transition-state theory on r2SCAN+rVV10 run on amorphous Al2O3 with 7.2 OH/nm², reaction O-H* + ZnEt2 → O-ZnEt* + C2H6 (ZnEt2 = diethylzinc) at a full inhibitor layer of aniline (bound by aniline + OH* → C6H6N* + H2O; 4.5 per nm²), less one molecule per cell,, 1.11 nm² slab cell, gas phase at 10 Pa (remark: not checked against measurements; one patch of a glass that a learned potential made; the slab has a lower form; with estimated vibrations) finished: log10 k_r (reverse reaction, k_r in s⁻¹) at 250 °C = -3.4, log10 of the fraction of impinging molecules that react at 250 °C = -8.4